Simulation summary

[PBE+D3(BJ)] 2H-WSSe, ultrathin sheet, 2 layers: average nearest-neighbor distance ⟨d_NN⟩ = 2.454 angstrom, thickness d from the bottommost to the topmost atom = 9.514 angstrom, mean layer spacing = 6.250 angstrom